DFT results

Sc3InN4 [P4/mmm]
functional: PBEsol on HSE06 bands + SOC
remark: doubtful
hole mobility at 300 K (across the stress, on average): 255.7 cm²/(V s)

GaBP2 [R3m], ε_[1-100] = +1.5%, uniaxial
functional: PBEsol on HSE06 bands + SOC
remark: doubtful
hole mobility at 300 K (across the stress, on average): 875.3 cm²/(V s)

AlSiCN [P3m1], ε_[11-20] = -1.6%, uniaxial
functional: PBEsol on HSE06 bands + SOC
remark: doubtful
hole mobility at 300 K (across the stress, on average): 56.54 cm²/(V s)

2H-molybdenum ditelluride
functional: PBEsol on HSE06 bands + SOC
hole mobility at 300 K (across the stress, on average): 116.3 cm²/(V s)